HISS predicts that Ca₂Co₃Cd (#166) (120° spin configuration) has a density of states within about 0.2 eV of the Fermi level of 0.352 states/eV per atom and a largest spin moment on one atom of 1.911 μB.
DFT (r2SCAN) predicts that Ca₂Ir₄ZnSi₃ (#115) (fixed Ca₂Ir₄ZnGe₃ cell) has a density of states within about 0.2 eV of the Fermi level of 0.320 states/eV per atom, a shear modulus (Hill average) of 52.88 GPa, a Young's modulus (Hill average) of 138.9 GPa, an elastic constant C11 of 198.8 GPa, an elastic constant C12 of 83.36 GPa and an elastic constant C13 of 92.73 GPa.
PBEsol+SOC gives Mn₂W₇ (#164) a density of states within about 0.2 eV of the Fermi level of 1.018 states/eV per atom, a largest spin moment on one atom of 1.660 μB and a largest orbital moment on one atom, in size of 0.113 μB.
DFT (LDA) gives Y₃PdZn₂ (#123) (uniaxial strain ∥ [001]: -1.2%) a density of states within about 0.2 eV of the Fermi level of 0.689 states/eV per atom.